Calculated properties

- hafnium lead oxide (HfPbO4) [I4_1md, no. 109]: r2SCAN+rVV10 (remark: doubtful: the cell and its end members may not have kept one structure) mixing energy relative to PbO2 and HfO2 in the P42/mnm structure 33.00 meV atom⁻¹
- hafnium lead oxide (Hf3PbO8) [Immm, no. 71]: PET-MAD-S 1.6 (machine-learned potential) (remark: doubtful: the cell and its end members may not have kept one structure) mixing energy relative to PbO2 and HfO2 in the P42/mnm structure 22.10 meV atom⁻¹